- Na₃AsSe₃ in P2₁3, #198, P-for-As substitution (P_As), 1 out of 4: GGA-PBEsol a-axis lattice constant 8.804 Å, average distance from the impurity site to the 3 nearest atoms 2.296 Å, volume change per atom -0.100 %
- LiFeP in P4/nmm, #129, Co-for-Fe substitution (Co_Fe), 1 out of 8: r²SCAN energy of substitution -0.7 eV